Crystal; Theory; Remark; Result
the gas-phase dissociative ionization e⁻ + SbCl3(PH3) → SbCl2(PH3) + Cl⁺ + 2 e⁻; CCSD(T)//ωB97X-D3(BJ); not checked against measurements; reaction threshold energy from thermochemistry at 0 K 16.27 eV
surface reaction NiCl₂* + Si* → NiCl* + SiCl* on the Si-terminated NiSi₂(111) surface; optB88-vdW//rev-vdW-DF2; this method puts whole depositions too far uphill; ΔE of reaction with adsorbates at infinite separation -0.22 eV